DFT results

amorphous InGaZnO4 cooled from the melt at 3 K/ps, O atom (bonded to 1 Ga and 2 Zn; 3.39 Å from the defect) at interstitial H (charge +1; as a hydroxyl; nearest metals Ga at 2.3 Å, Zn at 2.4 Å, Zn at 2.5 Å, Ga at 2.6 Å and Zn at 3.2 Å) by HSE06 on r²SCAN geometries (remark: such values missed their lab check; a learned potential made the glass) => ¹⁷O quadrupolar coupling constant C_Q 3.90 MHz
Ga2O3 (amorphous), O atom (bonded to 3 Ga; 3.74 Å from the defect) at an O vacancy holding one H (charge -1; as H on metal; the missing O was bonded to 3 Ga; nearest metals Ga at 1.6 Å, Ga at 1.9 Å, Ga at 2.4 Å, Ga at 3.2 Å and Ga at 3.5 Å) by r2SCAN (remark: such values missed their lab check; a learned potential made the glass; metals trap two of the electrons, and in HSE06 such forms are almost never as stable as charge +1; the sign means little, as η is near 1) => ¹⁷O quadrupolar coupling constant C_Q -4.93 MHz, quadrupolar asymmetry 0.90
a-In–Ga–Zn–O with cation ratio In:Ga:Zn = 3:1:2, O atom (bonded to 3 In and 1 Zn; 3.63 Å from the defect) at an O vacancy (charge +2; the missing O was bonded to 1 In and 3 Zn; nearest metals Zn at 2.2 Å, In at 2.3 Å, Zn at 2.5 Å, Zn at 2.5 Å and Zn at 3.4 Å) by HSE06 on r²SCAN geometries (remark: such values missed their lab check; a learned potential made the glass) => ¹⁷O quadrupolar coupling constant C_Q 1.57 MHz
amorphous In-Ga-Zn oxide (In:Ga:Zn = 4:2:3), O atom (bonded to 2 In and 2 Zn; 3.61 Å from the defect) at interstitial H (charge -1; as H on metal; nearest metals Zn at 1.6 Å, In at 2.1 Å, In at 2.9 Å, In at 3.0 Å and In at 3.1 Å) by HSE06 on r²SCAN geometries (remark: such values missed their lab check; a learned potential made the glass; usually not the lowest form at this charge) => ¹⁷O quadrupolar coupling constant C_Q 3.08 MHz
a-In–Ga–Zn–O with cation ratio In:Ga:Zn = 2:1:1, O atom (bonded to 2 In, 1 Ga and 1 Zn at 1.80 to 2.53 Å), pristine, quenched model 4 by r2SCAN (remark: such values missed their lab check; a learned potential made the glass) => ¹⁷O quadrupolar coupling constant C_Q 4.24 MHz, quadrupolar asymmetry 0.67
amorphous In-Zn oxide (In:Zn = 1:1), O atom (bonded to 4 In; 3.59 Å from the defect) at an O vacancy (charge +2; the missing O was bonded to 3 In; nearest metals In at 1.9 Å, In at 2.1 Å, In at 2.6 Å, Zn at 2.9 Å and Zn at 3.3 Å) by HSE06 on r²SCAN geometries (remark: such values missed their lab check; a learned potential made the glass) => ¹⁷O quadrupolar coupling constant C_Q -2.57 MHz
amorphous In-Ga-Zn oxide (In:Ga:Zn = 1:3:2), O atom (bonded to 1 In, 1 Ga and 2 Zn; 2.92 Å from the defect) at interstitial H (charge -1; as H on metal; nearest metals Zn at 1.7 Å, In at 1.8 Å, Ga at 2.8 Å, In at 3.2 Å and Zn at 3.2 Å) by LAK on r²SCAN geometries (remark: such values missed their lab check; a learned potential made the glass; the structure isn't a minimum in HSE06; usually not the lowest form at this charge) => ¹⁷O quadrupolar coupling constant C_Q -3.40 MHz
amorphous In-Ga-Zn oxide (In:Ga:Zn = 10:1:1), O atom (bonded to 4 In; 3.49 Å from the defect) at interstitial H (charge -1; as a hydroxyl; nearest metals In at 2.4 Å, In at 2.5 Å, In at 2.6 Å, In at 2.7 Å and In at 2.9 Å) by HSE06 on r²SCAN geometries (remark: such values missed their lab check; a learned potential made the glass; the structure isn't a minimum in HSE06; it may ionize in a larger cell; metals trap two of the electrons, and in HSE06 such forms are almost never as stable as charge +1; includes a lasting rearrangement of the glass) => ¹⁷O quadrupolar coupling constant C_Q 2.31 MHz
amorphous indium-gallium oxide (1:1 In:Ga), O atom (bonded to 1 In and 2 Ga; 1.64 Å from the defect) at interstitial H (charge +1; as a hydroxyl; nearest metals Ga at 2.3 Å, Ga at 2.3 Å, Ga at 2.5 Å, Ga at 2.9 Å and In at 3.2 Å) by HSE06 on r²SCAN geometries (remark: such values missed their lab check; a learned potential made the glass) => ¹⁷O quadrupolar coupling constant C_Q -4.92 MHz